compound & system & theory & remark & distance from Rh to its nearest atom [Å] \\
\hline
an extra Rh atom in amorphous GeSe & charge 0, mean over cells' lowest sites & r2SCAN & this method missed its lab check; a learned potential made the glass & 2.37 \\
amorphous TiSi₂O₆ with one added Rh atom & charge state q = +1, lowest-energy site per supercell, averaged over supercells & r2SCAN & this method missed its lab check; a learned potential made the glass & 2.12 \\
extra Rh atom in borophosphosilicate glass with 3 B and 2 P per 14 Si & charge state q = 0, lowest-energy site per supercell, averaged over supercells & r2SCAN & this method missed its lab check; the glass is a bond-switching model & 1.95 \\
amorphous Al₃O₃N with one added Rh atom & charge state q = +1, lowest-energy site per supercell, averaged over supercells & r2SCAN & this method missed its lab check; a learned potential made the glass & 2.08 \\